{"compound": "orthorhombic TmB3O6", "space_group": "Ibam", "method": "r²SCAN", "bulk modulus [GPa]": 164}
{"compound": "tetragonal BaMgSnBi", "space_group": "I4/mmm", "method": "r2SCAN+rVV10", "bulk modulus [GPa]": 35}
{"compound": "PtZnSn", "space_group": "F-43m", "method": "r²SCAN", "bulk modulus [GPa]": 123}
{"compound": "orthorhombic ordered Mg0.75Hg0.25Po", "space_group": "Pmn21", "method": "r2SCAN+rVV10", "bulk modulus [GPa]": 34}
{"compound": "Mo2Si2O7", "space_group": "C2/m", "method": "r2SCAN+U", "bulk modulus [GPa]": 179}
{"compound": "trigonal Mg6Si4C4O7", "space_group": "P-3m1", "method": "GGA-PBEsol", "bulk modulus [GPa]": 178}
{"compound": "rhombohedral Pd3GeO8", "space_group": "R-3m", "method": "r²SCAN", "bulk modulus [GPa]": 104}
{"compound": "OsO2Br2", "space_group": "I4/mmm", "method": "r2SCAN+rVV10", "bulk modulus [GPa]": 69}
{"compound": "triclinic BiGa2Ge4SbTe12", "space_group": "P1", "method": "r2SCAN+rVV10", "bulk modulus [GPa]": 27}
{"compound": "PdTe4", "space_group": "Pmna", "method": "r2SCAN+rVV10", "bulk modulus [GPa]": 41}
{"compound": "tetragonal VGe2", "space_group": "I4/mmm", "method": "r²SCAN", "bulk modulus [GPa]": 145}
{"compound": "AlSbO4", "space_group": "P2/c", "method": "r²SCAN", "bulk modulus [GPa]": 223}